DFT-r2SCAN predicts that the (10-11) surface of Ag2Al3 (R-3m) (film thickness 7.6 Å) has a surface energy γ of 0.98 J/m2.

DFT (LDA) predicts that the (110) surface of Ca2CdAsBi (Cmc21) (8.6 Å film) has a surface energy γ of 0.90 J/m2.

PET-OMat-S (machine-learned potential) predicts that the (100) surface of Ru4Ir4Co (I4/mmm) (8.0 Å film) has a surface energy γ of 2.87 J/m2.

SevenNet-l3i5 (machine-learned potential) predicts that the (3 1 1) surface of L12 FeNi3 (film thickness 5.3 Å) has a surface energy γ of 2.45 J/m2.

DFT-HSE06 gives the (1 1 0) surface of NiO4Te (Imma) (film thickness 4.3 Å) (remark: not the ground state) a surface energy γ of 0.72 J/m2.

PET-OMAD-S (machine-learned potential) gives the (11-20) surface of SrMgAuAg (R3m) (11.7 Å film) a surface energy γ of 0.74 J/m2.

DFT-r2SCAN gives the (010) surface of Pu (Fddd) (4.1 Å film) a surface energy γ of 2.15 J/m2.

MACE-MPA-0 (machine-learned potential) gives the (010) surface of NbRhNi (Amm2) (5.4 Å film) (remark: doubtful: the cell's symmetry or starting geometry may have kept it from a lower structure) a surface energy γ of 2.26 J/m2.

DFT-r2SCAN gives the (1 0 0) surface of Mg13Mn (C2/m) (film thickness 12.3 Å) (remark: not the ground state) a surface energy γ of 0.73 J/m2.

DFT-PBEsol gives the (1 1 0) surface of Heusler Au2InTh (film thickness 5.0 Å) a surface energy γ of 1.10 J/m2.

DFT-HSE06 gives the (0 0 1) surface of IrMg2Zn2 (C2/c) (film thickness 9.9 Å) (remark: doubtful: it includes the strain energy of another functional's geometry) a surface energy γ of 1.21 J/m2.

DFT-HSE06 gives the (1 0 0) surface of NiPt8 (I4/mmm) (film thickness 8.2 Å) (remark: doubtful: it includes the strain energy of another functional's geometry) a surface energy γ of 1.99 J/m2.

DFT-PBEsol predicts that the (10-10) surface of AlLa3Pd6Zn2 (P-3m1) (film thickness 14.7 Å) has a surface energy γ of 0.98 J/m2.

DFT-r2SCAN predicts that the (10-10) surface of Al3Nb2Zn (P63/mmc) (film thickness 8.9 Å) has a surface energy γ of 2.02 J/m2.

DFT-PBEsol gives the (010) surface of Cd4HgSeTe4 (Cm) (6.8 Å film) a surface energy γ of 0.28 J/m2.

DFT-r2SCAN predicts that the (0 0 1) surface of Fe2P (Pnma) (film thickness 12.9 Å) (remark: doubtful: it includes the strain energy of another functional's geometry) has a surface energy γ of 1.66 J/m2.

DFT-PBEsol gives the (0 1 0) surface of Al2HfIr (Cmcm) (film thickness 19.1 Å) a surface energy γ of 1.98 J/m2.

r²SCAN+D3(BJ) predicts that the (0 0 1) surface of Cu3Nb2O8 (P-1) (film thickness 11.5 Å) (remark: not the ground state; doubtful: it includes the strain energy of another functional's geometry) has a surface energy γ of 1.24 J/m2.

MACE-MPA-0 (machine-learned potential) gives the (110) surface of FeCoNi (P4/mmm) (5.2 Å film) a surface energy γ of 2.39 J/m2.

vdW-DF-cx predicts that the (010) surface of Sc3Cu (Pnma) (4.3 Å film) (remark: doubtful: it includes the strain energy of another functional's geometry) has a surface energy γ of 1.86 J/m2.

HSEsol gives the (100) surface of YAuCuSi2 (I-4m2) (10.1 Å film) (remark: doubtful: it includes the strain energy of another functional's geometry) a surface energy γ of 1.68 J/m2.

DFT-PBEsol gives the (1 0 0) surface of Ir2Mg2Sr (I4/mmm) (film thickness 6.5 Å) a surface energy γ of 1.37 J/m2.

DFT-r2SCAN predicts that the (0 1 0) surface of Au2S4SnSr (I222) (film thickness 19.0 Å) has a surface energy γ of 0.38 J/m2.

rev-vdW-DF2 gives the (0 1 0) surface of As4Sc5Se (Immm) (film thickness 5.4 Å) (remark: doubtful: it includes the strain energy of another functional's geometry) a surface energy γ of 0.84 J/m2.

PET-OMAD-S (machine-learned potential) predicts that the (0 1 0) surface of InPt5 (Cmmm) (film thickness 11.9 Å) has a surface energy γ of 2.05 J/m2.

DFT-r2SCAN gives the (0 0 1) surface of Fe3Si4 (C2/m) (film thickness 13.3 Å) (remark: doubtful: it includes the strain energy of another functional's geometry) a surface energy γ of 1.60 J/m2.

DFT-PBEsol predicts that the (010) surface of HfGeN2O (Cc) (6.2 Å film) (remark: doubtful: the cells may differ in a second way, such as a distortion that only some of them made, so their differences needn't come from the stated change) has a surface energy γ of 1.26 J/m2.

MS-PBEl gives the (0001) surface of hcp Ba (P63/mmc) (14.2 Å film) a surface energy γ of 0.29 J/m2.

PET-OMat-S+D3(BJ) (machine-learned potential) gives the (101) surface of Li4SSe (P4/mmm) (6.7 Å film) a surface energy γ of 0.58 J/m2.

DFT-HSE06 predicts that the (0 1 0) surface of NbTa3V (C2/m) (film thickness 6.8 Å) (remark: doubtful: it includes the strain energy of another functional's geometry) has a surface energy γ of 2.51 J/m2.

DFT-HSE06 gives the (0 1 0) surface of Fe2HfO6Pb (Pmn21) (film thickness 11.1 Å) (remark: not the ground state) a surface energy γ of 0.63 J/m2.

DFT-PBEsol predicts that the (1 0 0) surface of AgAl (P4/nmm) (film thickness 7.1 Å) has a surface energy γ of 1.15 J/m2.